DFT results

monoclinic AlAsGa5P5 (Pm, No. 6), Zn on the Ga site (site 1 of 5), 1 out of 10 by LDA -> a-axis length 6.632 Å, lattice constant b 3.835 Å, unit-cell edge length c 9.454 Å, mean dopant–neighbour distance over the 4 closest atoms 2.331 Å, per-atom volume change ΔV/V0 -0.398 %
orthorhombic CoFeNi (Imm2, No. 44) by PBE -> a-axis length 2.474 Å, lattice constant b 3.577 Å, unit-cell edge length c 7.574 Å, mass per unit volume 8.596 g cm⁻³, avg. NN distance rNN 2.474 Å, minimum interatomic distance 2.474 Å
triclinic CsKO2Tl2 (P-1, No. 2), neutral interstitial Cs, 36 atoms per supercell by r2SCAN -> displacement d_max of the most displaced host atom 2.864 Å
rhombohedral Sb2SeTe2 (R3m, No. 160), neutral Te-site vacancy (3-fold site), 35 atoms per supercell by PBE+D3(BJ) -> calculated HOMO-LUMO gap 0.143 eV
rhombohedral BiS3Sb (R3m, No. 160), 2D slab, 2 layers thick by PBE+D3(BJ) -> calculated Eg 0.6 eV
CaCu5 (P6/mmm) by PBEsol -> electronic density of states near the Fermi level (within about 0.4 eV) 0.406 states/eV per atom
IrPd2NiGe2 (P21/m), (010) surface, 3.8 Å film by rVV10 -> calculated Eg 0.0 eV
AlIn3NSb3 (R3m), Se substituting for N, under +1.2% of biaxial strain in the (0001) plane (on the ordered crystal's own axes), 1 in 4 by MACE-MPA-0 (machine-learned potential) -> ΔE_sub -1.4 eV
tetradymite (Bi2STe2) (R-3m, No. 166), 2D slab, number of layers: 1 by optB88-vdW -> ionization potential (IP) 5.7 eV
hexagonal Ga3Hf5 (P63/mcm, No. 193) by PBE -> electronic density of states near the Fermi level (within about 0.4 eV) 0.716 states/eV per atom
cubic AlCo (P213, No. 198), Si on the Al site, doped with 12.5% silicon by PBEsol -> a-axis length 4.524 Å, mean dopant–neighbour distance over the 13 closest atoms 2.576 Å, per-atom volume change ΔV/V0 -1.346 %
(001)-oriented rock-salt HfN surface (Fm-3m, No. 225), 20.4 Å thin film by RPBE -> electronic density of states near the Fermi level (within about 0.2 eV) 0.329 states/eV per atom
monoclinic Sb4SeTe5 (Cm, No. 8) by PBE+D3(BJ) -> calculated Eg 0.3 eV
trigonal Ga3InSSe3 (P3m1, No. 156), Cd on the In site, 1 out of 4 by r2SCAN (remark: doubtful: it includes the strain energy of another functional's geometry) -> ΔE_sub 1.2 eV
(110)-oriented zinc-blende AlN surface, 6.2 Å thin film by r2SCAN -> E_vac − E_CBM 3.0 eV; vs expt.: AlN (wurtzite, P63mc): electron affinity = 1.9 eV (298 K)
tetragonal Ba3HfO9Pb2 (P4/mmm, No. 123) by r2SCAN -> a-axis length 4.250 Å, unit-cell edge length c 12.74 Å
S5Sc6Se3Te, 2D slab by PBE (remark: doubtful) -> E_vac − E_CBM 5.1 eV
(0001)-oriented trigonal Al3Cu2 surface (P-3m1, No. 164), 10.1 Å thin film by PBE -> E_vac − EF 4.3 eV
AgLi5AlSn (R3m), In substituting for Ag, 1 in 4 by PBE (remark: doubtful: it includes the strain energy of another functional's geometry) -> ΔE_sub 0.0 eV
NaCl-type BrRb by PBE -> calculated minimum direct energy gap 4.188 eV; vs expt.: band gap = 7.4 eV (rocksalt)
InSb, Si on the Sb site, 1 out of 16 by PBEsol -> a-axis length 6.483 Å, mean dopant–neighbour distance over the 4 closest atoms 2.588 Å, per-atom volume change ΔV/V0 -1.685 %
InAlAsSb (Pmn21) by PBE -> a-axis length 4.397 Å, lattice constant b 8.742 Å, unit-cell edge length c 6.196 Å, mass per unit volume 4.720 g cm⁻³, avg. NN distance rNN 2.582 Å, average nearest-neighbor distance around Sb (CN = 4) 2.737 Å
monoclinic GeSi3Ti2 (P2, No. 3) by r2SCAN -> electronic density of states near the Fermi level (within about 0.4 eV) 0.332 states/eV per atom
BN (P-6m2), sheet, 4 layers by LDA (remark: doubtful) -> ionization potential (IP) 6.1 eV